Computed values

With GGA-PBEsol, we obtain for 3C-silicon carbide (remark: doubtful: it includes the strain energy of another functional's geometry) a total energy with respect to the P63mc structure (form 1) of 1.21 meV/atom.